First-principles data

formula  symmetry  case  method  remark  result
HfCuGe2  P4/nmm, no. 129  -  r²SCAN  -  N(E) within ~0.4 eV of EF 0.350 states/eV per atom
Mn3Fe2Ge3  P63/mcm, no. 193  -  r²SCAN  -  N(E) within ~0.4 eV of EF 0.474 states/eV per atom; spin polarization near the Fermi level -33.38 %; largest atomic spin magnetic moment 3.383 Bohr magnetons
FeAl  Pm-3m, no. 221  Hg replacing Al (HgAl), Hg doping level: 25%  r²SCAN  doubtful: the cells may be in different spin or electronic states, so their differences needn't come from the stated change  N(E) within ~0.4 eV of EF 1.045 states/eV per atom; spin polarization near the Fermi level -73.64 %
cubic quadruple perovskite CaMn7O12  -  neutral vacancy on the O sublattice (VO), supercell of 40 atoms  r²SCAN  not the ground state  N(E) within ~0.4 eV of EF 0.187 states/eV per atom; spin polarization near the Fermi level 78.04 %; net spin magnetization integrated over the cell 54 Bohr magnetons; largest atomic spin magnetic moment 3.779 Bohr magnetons